Within r2SCAN, the (11-20) facet of NaCu4S4 (sodium copper sulfide) (space group P-3m1) (thickness t = 3.8 Å) is found to have a surface energy γ of 0.44 J m-2.
Within LDA, the (100) facet of PtB (platinum boride) (space group I4/mmm) (thickness t = 3.8 Å) (remark: doubtful) is found to have a DOS near E_F (about ±0.2 eV) of 0.457 states/eV per atom.
Within r2SCAN, the (100) surface of MgHfBi (space group P4/nmm) (6.5 Å film) is found to have a ⟨d_NN⟩ of 2.994 angstrom, a vertical distance between the film's topmost and bottommost nuclei of 4.759 angstrom and a shortest interatomic distance of 2.937 angstrom.
Within SevenNet-l3i5 (machine-learned potential), CsGaBiH (space group P3m1) is found to have an elastic stiffness constant C44 of 6.02 GPa, a ν_H of 0.209, a polycrystalline P-wave velocity of 1.895 km/s, a v_t (polycrystal) of 1.149 km/s and a Debye temperature (elastic) of 118.2 K.
Within r2SCAN, the point defect Zn_Ag (next to 5 Ag and 7 Au) in intermetallic Au7Ag5 (space group C2/m) (1 of 15 replaced) is found to have a substitution energy of -0.21 eV.
Within PBEsol, the (110) surface of IrCuO4 (space group I41md) (8.8 Å film) is found to have a DOS near E_F (about ±0.2 eV) of 0.739 states/eV per atom.
Sr substituting for Bi (site 3 of 3) in BiTe (space group P-3m1) (1 in 18) was studied in rev-vdW-DF2 (remark: doubtful), where its substitution energy equals -0.70 eV.
The (11-20) surface of Ni3Cu (space group R-3m) (6.2 Å film) was studied in PET-OMat-S (machine-learned potential), where its surface energy γ equals 2.27 J m-2.
Within r²SCAN+SOC, Si substituting for C (site 2 of 3) in Ta4TiC5 (space group R-3m) (1 in 20) (remark: doubtful: it includes the strain energy of another functional's geometry) is found to have a substitution energy of 4.09 eV.
Se substituting for O (site 2 of 2) in a sheet of Co2TeO3Cl2 (1 in 12) was studied in HISS, where its calculated width of the largest electronic gap close to E_F equals 3.335 eV, its calculated energy gap between occupied and unoccupied states equals 3.335 eV, its total spin magnetic moment of the cell equals 24 Bohr magnetons and its maximum atom-resolved spin moment equals 2.677 Bohr magnetons.
Within r2SCAN, Pb4S2SeTe (space group R-3m) (remark: doubtful) is found to have a CBM effective mass of 0.16 mₑ.
The point defect Re_Si in beta-MoSi2 (1 of 18 replaced) was studied in PBEsol, where its calculated energy gap between occupied and unoccupied states equals 0.000 eV.
intermetallic CaLa13Zr2 (space group Amm2) (near configuration) was studied in HSEsol (remark: doubtful: it includes the strain energy of another functional's geometry), where its pair interaction energy (negative = attractive) equals -0.183 eV.
the (100) intermetallic Rh3Ni surface (space group I4/mmm) (thickness t = 3.7 Å) was studied in optPBE-vdW (remark: doubtful: it includes the strain energy of another functional's geometry), where its surface energy γ equals 2.39 J m-2.
Within PBEsol, the (100) intermetallic Fe4Co4Ni5 surface (space group I4/m) (thickness t = 4.5 Å) is found to have a surface energy γ of 2.98 J m-2.
The point defect La_Y in intermetallic YAu8Al2 (space group C2/m) (1 of 4 replaced) was studied in r²SCAN+SOC, where its DOS near E_F (about ±0.4 eV) equals 0.286 states/eV per atom.
The point defect Al_Zn in ZnAs2 (zinc arsenide) (space group P43212) (1 of 16 replaced) was studied in SevenNet-0 (machine-learned potential), where its substitution energy equals -0.24 eV.
The point defect Mg_Pt in MnP-type PtSi (1 of 16 replaced) was studied in r2SCAN, where its lattice constant a equals 5.600 angstrom, its unit cell dimension b equals 3.605 angstrom, its c-axis lattice parameter equals 6.006 angstrom, its average bond length at the dopant site (10 nearest neighbors) equals 2.692 angstrom and its lattice volume change on a per-atom basis equals 0.547 %.
The point defect Na_Sr in SrPdSb (strontium palladium antimonide) (space group I41md) (1 of 10 replaced) was studied in vdW-DF-cx (remark: doubtful: it includes the strain energy of another functional's geometry), where its substitution energy equals 2.15 eV.
Within HSE06, the (110) surface of PdNiCu (space group I4mm) (9.4 Å film) (remark: doubtful: it includes the strain energy of another functional's geometry) is found to have a surface energy γ of 0.96 J m-2.
Within PBEsol, the point defect Mn_Cu in intermetallic Ni2CuIn2 (space group P-3m1) (1 of 6 replaced) is found to have a substitution energy of 0.03 eV.
Within r2SCAN, the point defect N_O in rock-salt ZnO (6.25% N-doped) is found to have a lattice constant a of 4.276 angstrom, an average bond length at the dopant site (6 nearest neighbors) of 2.096 angstrom and a lattice volume change on a per-atom basis of -0.167 %.
Within r²SCAN+rVV10, MoRuIrO6 (molybdenum ruthenium iridium oxide) (space group P3m1) is found to have a net magnetic moment μ of 0.21 μB per atom.
Within PBEsol, intermetallic V2W (space group C2/m) is found to have a lattice constant a of 4.365 angstrom, a unit cell dimension b of 3.041 angstrom, a c-axis lattice parameter of 6.651 angstrom, a calculated density of 11.37 g/cm³, a ⟨d_NN⟩ of 2.544 angstrom and a mean W–neighbor distance (14 nearest neighbors) of 2.823 angstrom.
Within PBEsol, an atomically thin sheet of TiS2 (titanium sulfide) is found to have a lattice constant a of 3.350 angstrom and a thickness t measured between outermost atomic centres of 2.849 angstrom.
Ba2SnO4 (barium tin oxide) (space group Ama2) was studied in SevenNet-0 (machine-learned potential), where its Debye temperature (elastic) equals 238.2 K.
Within MS-B86bl, the (001) GeTe2 surface (space group C2/c) (thickness t = 20.1 Å) is found to have a conduction band minimum below the vacuum level of 4.84 eV.
Within optB86b-vdW, the point defect Sb_Ta in M'-YTaO4 (space group P2/c) (1 of 4 replaced) (remark: doubtful: it includes the strain energy of another functional's geometry) is found to have a substitution energy of 5.41 eV.
The point defect Mn_Cu in YCuBC (space group P4/nmm) (1 of 8 replaced) was studied in LDA, where its DOS near E_F (about ±0.4 eV) equals 0.290 states/eV per atom.
Within rev-vdW-DF2, the neutral point defect V_O (next to 1 Al and 2 Nb) in AlNbO4 (aluminum niobium oxide) (space group P21212) (simulation box of 24 atoms) is found to have a calculated width of the largest electronic gap close to E_F of 1.952 eV and a calculated energy gap between occupied and unoccupied states of 0.234 eV.
Sr2YScAg2S2Se4 (space group C2/m) was studied in HSE06, where its calculated band gap equals 2.12 eV.
the (010) GeS2 surface (space group Fdd2) (thickness t = 15.0 Å) was studied in HISS (remark: doubtful: it includes the strain energy of another functional's geometry), where its surface energy γ equals 0.29 J m-2.